First-principles data

Within r2SCAN, an O atom (bonded to 1 In, 2 Ga and 1 Zn; 3.43 Å from the defect) at interstitial H (charge +1; as a hydroxyl; nearest metals Zn at 2.5 Å, Ga at 2.6 Å, In at 2.6 Å, In at 2.7 Å and In at 2.7 Å) in a-InGaZnO (In:Ga:Zn = 2:3:1) (remark: not checked against measurements; a learned potential made the glass; without the cell's charged background, about 0.2 eV higher per unit of positive charge; with the core hole its sign may differ) is found to have an initial-state contribution to the O 1s binding energy shift from the average over O atoms in the defect-free film of 0.13 eV and a ΔEB(O 1s, initial state) with respect to the same site in the defect-free cell of 0.12 eV.

The band of the rock of NH2 bonded to Ga (4 modes per cell) at the reacting site before the step N-H* + HfCl4 → N-HfCl3* + HCl on GaN(10-10) with all Ga on-top sites singly occupied by NH2 and all N on-top sites by H (1.0 nm² cell) was studied in PBEsol (remark: not checked against measurements; rough, from few k-points), where its per-cell infrared absorption intensity summed over x and y in the surface plane equals 280 km/mol.